Computed values

Calculations on BaSb$_{2}$O$_{6}$ in P$\bar{3}$1m, trigonal with HSE06@PBE yield a theoretical smallest direct gap of 4.814 eV. In experiments on CaSe (Fm-3m), the smallest direct gap is 4.9 eV (NaCl structure, 2 K, at X). With HSE06@PBE, we obtain for rock-salt CaSe in Fm$\bar{3}$m, cubic a theoretical smallest direct gap of 4.119 eV. As measured, BeSe (F-43m) has a smallest direct gap of 5.5 eV (zincblende, direct gap at zone centre). Calculations on zinc-blende BeSe in F$\bar{4}$3m, cubic with GW (G₀W₀@PBE) yield a theoretical smallest direct gap of 5.784 eV. Calculations on ordered Sc$_{0.5}$Al$_{0.5}$N in P$\bar{4}$m2, tetragonal (+2% biaxial strain in the (001) plane) with HSE03 yield a theoretical smallest direct gap of 3.916 eV. Calculations on perovskite KMgF3 in Pm-3m with DFT-HSE06 yield a theoretical smallest direct gap of 9.832 eV. With DFT-PBE, we obtain for YScInN$_{3}$ in I4mm, tetragonal a theoretical smallest direct gap of 0.678 eV. Calculations on BaMg$_{2}$Bi$_{2}$ in P$\bar{3}$m1, trigonal with DFT (LDA) yield a theoretical smallest direct gap of 0.563 eV. With BLYP, we obtain for KScO2 in R-3m a theoretical smallest direct gap of 4.077 eV.